{"compound": "RuLa₂", "space_group": "Pnma, #62", "method": "r²SCAN", "energy cost of separating out lanthanum as the elemental solid [eV per La atom]": 0.47}